DFT results

compound & space group & case & functional & remark & result \\
\hline
Mn-Ru compound MnRu5 & Amm2 & - & r²SCAN & - & electronic DOS in a window of about ±0.4 eV centered on the Fermi energy 0.872 states/eV per atom \\
Na5HCl4 (100) & I4/mmm & d_slab = 5.9 Å & HISS & doubtful: it includes the strain energy of another functional's geometry & E_surf 0.4 J/m^2 \\
strontium hafnium bismuth oxide Sr2HfBiO6 & P21/c & - & MACE-MPA-0 (machine-learned potential) & - & Hill shear modulus 66.40 GPa; modulus of elasticity (Hill average) 169.6 GPa; ν (Hill average) 0.277; polycrystalline P-wave velocity 5.423 km s⁻¹; vt (polycrystal) 3.013 km s⁻¹; elastic-constant Debye temperature TD 405.5 K \\
GeSi3C (11-20) & R-3m & d_slab = 5.4 Å & r²SCAN+SOC & doubtful: it includes the strain energy of another functional's geometry & E_surf 1.1 J/m^2 \\
cobalt nitride Co8N & Fm-3m & - & PBEsol & - & incompressibility 249 GPa \\
MnCu4In & P63mc & - & PBEsol+DMFT & - & calculated band gap Eg 0.0 eV \\
Sr-Rh-Bi compound Sr3Rh4Bi4 & I-42m & copper at the rhodium position (Cu(Rh)), site fraction 1/12 & LDA & - & electronic DOS in a window of about ±0.4 eV centered on the Fermi energy 0.760 states/eV per atom; net spin magnetisation per cell 0.005 Bohr magnetons; largest atomic spin magnetic moment 0.001 Bohr magnetons \\
Ag2In2Te3Se & C2 & - & PET-MAD-S 1.6+D3(BJ) (machine-learned potential) & - & heat of formation -0.4 eV atom⁻¹ \\
ruthenium palladium phosphide RuPdP & F-43m & (110)-oriented surface, d_slab = 9.8 Å & HSE06 & doubtful: it includes the strain energy of another functional's geometry & E_surf 1.6 J/m^2 \\
calcium metagermanate wollastonite & - & silicon at the germanium position (Si(Ge)) (site 2 of 3), site fraction 1/6 & HSE06 & - & energy of substitution -3.7 eV \\
gadolinium iron boride GdFe2B2 & I4/mmm & - & PET-OMat-S (machine-learned potential) & - & heat of formation -0.4 eV atom⁻¹ \\
Ir3Co & Imm2 & (100) surface, 5.4 Å film & BEEF-vdW & doubtful: it includes the strain energy of another functional's geometry & E_surf 3.0 J/m^2 \\
SbPS3 & Pmn21 & - & TM & doubtful: it includes the strain energy of another functional's geometry & heat of formation -0.2 eV atom⁻¹ \\
Ca8As5P & I-4 & neutral arsenic interstitial (As(i)), calculated in a cell of 28 atoms & r²SCAN & - & electronic DOS in a window of about ±0.4 eV centered on the Fermi energy 0.232 states/eV per atom \\
Nb-Cu compound Nb3Cu2 & I4/mmm & - & r²SCAN & - & volume per atom 16 A^3/atom \\
W2IrCo & P4/mmm & Fe substituting for Co, 1 in 8 & HSEsol & - & electronic DOS in a window of about ±0.4 eV centered on the Fermi energy 0.374 states/eV per atom \\
La-Pd-Bi compound LaPdBi2 & - & (101) slab, roughly 8 angstroms thick, using the ordered phase's crystallographic axes & PBEsol & - & electronic DOS in a window of about ±0.2 eV centered on the Fermi energy 0.704 states/eV per atom \\
yttrium palladium zinc silicide Y3PdZn3Si2 & P-62m & - & PET-OMat-S (machine-learned potential) & - & Hill shear modulus 49.07 GPa; modulus of elasticity (Hill average) 123.2 GPa; elastic tensor component C11 133.1 GPa; elastic tensor component C12 36.25 GPa; elastic tensor component C13 71.51 GPa; elastic tensor component C33 140.9 GPa \\
Mn5Te6 & R-3 & - & HSE06 & doubtful: it relaxed to a cell whose proportions differ from the given one's by over 8% & heat of formation -0.6 eV atom⁻¹ \\
RhCo2Al4 & R-3m & - & optB88-vdW & - & electronic DOS in a window of about ±0.4 eV centered on the Fermi energy 0.574 states/eV per atom \\
Cd4ZnS3Se2 & Cm & - & PET-MAD-S 1.6 (machine-learned potential) & - & incompressibility 57 GPa \\
iron palladium aluminum boride Fe2PdAl2B2 & Cmmm & (100)-oriented surface, d_slab = 4.3 Å & HSE06 & - & electronic DOS in a window of about ±0.2 eV centered on the Fermi energy 0.280 states/eV per atom; spin polarisation near the Fermi level 7.57 %; largest atomic spin magnetic moment 2.678 Bohr magnetons \\
Pt5NiP & P4/mmm & Zn substituting for Ni, 1 in 4 & PBEsol & doubtful & energy of substitution -1.5 eV \\
Mg-Cu-Ga compound Mg6CuGa & Amm2 & manganese at the magnesium position (Mn(Mg)) (site 2 of 4), site fraction 1/24 & PBEsol & - & electronic DOS in a window of about ±0.4 eV centered on the Fermi energy 0.376 states/eV per atom; spin polarisation near the Fermi level -11.28 %; net spin magnetisation per cell 3.334 Bohr magnetons; largest atomic spin magnetic moment 3.397 Bohr magnetons \\
LuHOSe (100) & P21/m & d_slab = 10.1 Å & HSE06 & - & film thickness t from the outermost nuclear positions 8.761 Å; shortest interatomic contact 0.970 Å \\
YLuO3 & R-3 & (0001) surface, 19.8 Å film & HISS & - & calculated band gap Eg 4.0 eV \\
Ti2NbCN2 & I4mm & - & rVV10 & - & electronic DOS in a window of about ±0.2 eV centered on the Fermi energy 0.331 states/eV per atom \\
YCo2BGe & - & (100) film, about 7 Å thick (on the ordered crystal's own axes), with Ni for the outermost Co & HSE06 & - & electronic DOS in a window of about ±0.2 eV centered on the Fermi energy 0.327 states/eV per atom \\
hafnium telluride Hf5Te4 & I4/m & bromine at the tellurium position (Br(Te)), site fraction 1/12 & PBEsol & - & electronic DOS in a window of about ±0.4 eV centered on the Fermi energy 0.526 states/eV per atom \\
Au-Cu compound Au7Cu2 & P-62m & - & PBEsol & doubtful & electronic DOS in a window of about ±0.4 eV centered on the Fermi energy 0.327 states/eV per atom \\
hafnium platinum germanide HfPtGe & Pnma & - & LDA & - & calculated band gap Eg 0.0 eV \\
zirconium titanium carbide ZrTi2C3 & I4/mmm & (110)-oriented surface, d_slab = 6.7 Å & HSE06 & - & calculated band gap Eg 0.0 eV \\